Simulation summary

| Formula | Symmetry | Functional | N(E) within ~0.2 eV of E_F [states/eV per atom] |
|---|---|---|---|
| orthorhombic Ag3Bi2Cu3 | Pmm2 | DFT (LDA) | 0.392 |